Calculated properties

According to RPBE on r2SCAN geometries, Zn migration by the interstitial mechanism in TiSi2 (Fddd) (axes a < b < c) (remark: not checked against measurements) has an E_m along [110] of 0.42 eV, a migration energy for three-dimensional diffusion of 0.76 eV and an E_sol of Zn at the highest saddle point (μ_Zn = E_bulk) of 3.26 eV. At the DFT (r2SCAN) level, Pd migration by the interstitial mechanism in TiN (Fm-3m) (remark: not checked against measurements) shows a migration energy for three-dimensional diffusion of 0.57 eV and an E_sol of Pd at the highest saddle point (μ_Pd = E_bulk) of 10.76 eV. At the DFT (PBEsol) level, Ta-vacancy-assisted migration of Ta-site In in theta-TaN (path: the lowest for long-range travel within one plane) (remark: not checked against measurements) shows an activation barrier for hopping of 3.78 eV. At the RPBE on r2SCAN geometries level, vacancy-assisted Ti migration in cubic Cu (Fm-3m) (Cu-site substitutional–vacancy pair, vacancy also on the Cu site) (remark: not checked against measurements) shows a migration energy for three-dimensional diffusion of 0.64 eV, a highest saddle-point energy for solute jumps, relative to the most stable solute–vacancy pair of 0.56 eV and an E_b(solute–vacancy), with E_b > 0 for attraction of 0.05 eV. At the DFT (r2SCAN) level, interstitial Cu diffusion in MgO (path: the lowest for long-range travel, charge +1) (remark: not checked against measurements) shows an activation barrier for hopping of 0.20 eV, a ΔV_m (> 0 if the migration barrier rises under compression) of 1.2 Å³, a strain derivative of the migration barrier for biaxial strain in the (001) plane (tensile positive), minimum over orientations of -227 meV/%, a dE_m/dε for in-plane biaxial strain, (001) plane (ε > 0 in tension, max. over orientations) of 88 meV/%, a (∂E_m/∂ε)_min over orientations, uniaxial stress along [110], tension positive of -156 meV/% and a maximum strain derivative of the migration barrier over orientations, uniaxial stress along [110] (tensile strain positive) of 42 meV/%. According to hybrid DFT (HSE06), interstitial Mg diffusion in zinc-blende BN (path: the lowest for long-range travel, charge +2) (remark: not checked against measurements) has an activation barrier for hopping of 1.45 eV, a ΔV_m (> 0 if the migration barrier rises under compression) of 3.7 Å³, a biaxial strain sensitivity of the activation energy for migration, (001) plane, tension positive of -145 meV/%, a (∂E_m/∂ε)_min over orientations, uniaxial stress along [110], tension positive of -215 meV/% and a maximum strain derivative of the migration barrier over orientations, uniaxial stress along [110] (tensile strain positive) of 68 meV/%. According to DFT (r2SCAN), In migration by the interstitial mechanism in monoclinic ZrO2 (P21/c) (path: the lowest for long-range travel within one plane, charge +3) (remark: not checked against measurements) has an activation barrier for hopping of 2.18 eV. According to DFT (PBEsol), diffusion of the Al vacancy along the metastable form of the coincidence interface of Al-terminated θ-CuAl2(001) with N-terminated WC-type TaN(0001) (domain-matched at 3:15 surface unit cells, 15° twist, TaN carrying strains of 0.1% and -3.7%) (remark: the same calculation in r2SCAN missed its lab check; an idealized interface; the clean interface may be only metastable; a lower structure may exist) has an E_m along [010] of 1.62 eV, an E_m along [-100] of 1.62 eV, a migration barrier along the easiest direction, referenced to bulk of 1.10 eV and a migration barrier in the easiest direction minus the bulk's, plus the segregation energy of -0.19 eV. According to RPBE on r2SCAN geometries, interstitial Cu diffusion in orthorhombic Mo2C (Pbcn) (a < c < b) (remark: not checked against measurements) has an E_m along [001] of 1.48 eV, a migration energy for three-dimensional diffusion of 2.18 eV and an E_sol of Cu at the highest saddle point (μ_Cu = E_bulk) of 5.42 eV. At the hybrid DFT (HSE06) level, Pd migration by the interstitial mechanism in wurtzite GaN (P63mc) (path: the lowest for long-range travel within one plane, charge 0) (remark: not checked against measurements) shows an activation barrier for hopping of 0.63 eV, a ΔV_m (> 0 if the migration barrier rises under compression) of -1.5 Å³, a biaxial strain sensitivity of the activation energy for migration, (001) plane, tension positive of 86 meV/%, a (∂E_m/∂ε)_min over orientations, uniaxial stress along [100], tension positive of 24 meV/% and a maximum strain derivative of the migration barrier over orientations, uniaxial stress along [100] (tensile strain positive) of 41 meV/%. According to PBEsol on r2SCAN geometries, vacancy-assisted Mn migration in hexagonal WC (P-6m2) (W-site substitutional–vacancy pair, vacancy also on the W site) (remark: not checked against measurements; activation energies built on it missed their lab check) has a migration barrier within the (001) plane of 3.97 eV, an upper limit on the migration energy for diffusion in all three dimensions of 4.27 eV and a highest saddle-point energy for solute jumps, relative to the most stable solute–vacancy pair of 3.18 eV. According to DFT (r2SCAN), diffusion of the interstitial N along the Σ5 (310)[001] symmetric tilt grain boundary in CsCl-type IrAl (remark: not checked against measurements) has an E_m along [001] of 0.61 eV, an E_m along [1-30] of 3.31 eV, a migration barrier along the easiest direction, referenced to bulk of 0.13 eV and a migration barrier in the easiest direction minus the bulk's, plus the segregation energy of -2.84 eV. At the DFT (r2SCAN) level, interstitial Co diffusion in rutile SnO2 (path: the lowest for long-range travel along one line, charge +2) (remark: not checked against measurements) shows an activation barrier for hopping of 0.22 eV and a ΔV_m (> 0 if the migration barrier rises under compression) of 1.6 Å³. According to optB86b-vdW on r2SCAN geometries, vacancy-assisted Au migration in cubic NiAl (Pm-3m) (Al-site substitutional–vacancy pair, vacancy also on the Al site) (remark: not checked against measurements; activation energies built on it missed their lab check) has a migration energy for three-dimensional diffusion of 2.41 eV and a highest saddle-point energy for solute jumps, relative to the most stable solute–vacancy pair of 2.41 eV. At the DFT (PBEsol) level, La-Si divacancy in LaSi2 (I41/amd) (remark: the same calculation in r2SCAN missed its lab check on diffusion in compounds; a lower path may exist) shows an activation energy for migration within the ab plane of 1.93 eV, an activation energy for diffusion in the basal plane (formation + migration), stoichiometric crystal at 300 °C of 3.87 eV, a migration energy E_m (∥ c) of 1.93 eV and an E_a of diffusion along [001], formation energy included, stoichiometric material at 300 °C of 3.87 eV. According to PBEsol on r2SCAN geometries, vacancy-assisted Sn migration in trigonal Ta2N (P-31m) (Ta-site substitutional–vacancy pair, vacancy also on the Ta site) (remark: not checked against measurements; activation energies built on it missed their lab check) has a migration barrier within the (001) plane of 4.09 eV, an upper limit on the migration energy for diffusion in all three dimensions of 4.49 eV and a highest saddle-point energy for solute jumps, relative to the most stable solute–vacancy pair of 1.06 eV. At the hybrid DFT (HSE06) level, C-vacancy-assisted migration of C-site N in 3C-SiC (path: the lowest for long-range travel, charge +1) (remark: not checked against measurements) shows an activation barrier for hopping of 4.06 eV. According to DFT (PBEsol), the Cu vacancy on Al/Cu-terminated D513 Cu2Al3(10-10) (ideal cut, lowest-energy termination) (remark: the same calculation in r2SCAN missed its lab check on pure metals' adatoms; its lowest form is Cu vacancy plus Al on Cu's site plus Cu on Al's site; this ideal face wouldn't be stable in equilibrium) has a migration barrier parallel to [010] of 1.50 eV, a diffusion barrier along [010] measured from the lowest-energy metastable state on the pathway of 1.42 eV, a diffusion barrier E_m perpendicular to [010] of 1.04 eV and a transition-state energy above the lowest-lying metastable state on the migration path across [010] of 0.96 eV. According to RPBE, Si_Zr-V_Zr pair in tetragonal Zr2Si (I4/mcm) (remark: the same calculation in r2SCAN missed its lab check on diffusion in compounds; its lowest form is Si vacancy plus 2 × Si on Zr's site; a lower path may exist) has an activation energy for migration within the ab plane of 1.92 eV, an activation energy for diffusion in the basal plane (formation + migration), stoichiometric crystal at 300 °C of 7.21 eV, a migration energy in the basal plane, referenced to the lowest-energy metastable state on the migration path of 1.86 eV, a migration energy E_m (∥ c) of 1.40 eV, an E_a of diffusion along [001], formation energy included, stoichiometric material at 300 °C of 6.69 eV and an activation energy for c-axis migration, measured from the lowest-lying metastable configuration on the path of 1.34 eV. According to PBEsol on r2SCAN geometries, vacancy-assisted Na migration in cubic Mo (Im-3m) (Mo-site substitutional–vacancy pair, vacancy also on the Mo site) (remark: not checked against measurements) has a migration energy for three-dimensional diffusion of 1.30 eV, a highest saddle-point energy for solute jumps, relative to the most stable solute–vacancy pair of 0.31 eV and an E_b(solute–vacancy), with E_b > 0 for attraction of 0.28 eV. At the hybrid DFT (HSE06) level, interstitial As diffusion in α-quartz SiO2 (P3_221) (path: the lowest for long-range travel along one line, charge -1) (remark: not checked against measurements) shows an activation barrier for hopping of 0.81 eV. At the DFT (PBEsol) level, interstitial H diffusion in AlAs (path: the lowest for long-range travel, charge -1) (remark: not checked against measurements) shows an activation barrier for hopping of 1.19 eV, a ΔV_m (> 0 if the migration barrier rises under compression) of 2.0 Å³, a strain derivative of the migration barrier for biaxial strain in the (001) plane (tensile positive), minimum over orientations of -103 meV/%, a dE_m/dε for in-plane biaxial strain, (001) plane (ε > 0 in tension, max. over orientations) of 38 meV/%, a (∂E_m/∂ε)_min over orientations, uniaxial stress along [110], tension positive of -118 meV/% and a maximum strain derivative of the migration barrier over orientations, uniaxial stress along [110] (tensile strain positive) of 19 meV/%. According to RPBE on r2SCAN geometries, vacancy-assisted Cu migration in hexagonal MoC (P-6m2) (Mo-site substitutional–vacancy pair, vacancy also on the Mo site) (remark: not checked against measurements; activation energies built on it missed their lab check) has a migration barrier within the (001) plane of 2.71 eV, an upper limit on the migration energy for diffusion in all three dimensions of 3.38 eV and a highest saddle-point energy for solute jumps, relative to the most stable solute–vacancy pair of 1.55 eV. According to RPBE, the Rh-site vacancy at the Si-terminated surface of the MnP-type RhSi(001) slab (bulk-terminated, minimum-surface-energy termination) (remark: the same calculation in r2SCAN missed its lab check on pure metals' adatoms; a lower path may exist; may depend on the cell's size; this ideal face wouldn't be stable in equilibrium) has a migration barrier parallel to [010] of 0.82 eV and a diffusion barrier E_m perpendicular to [010] of 1.10 eV.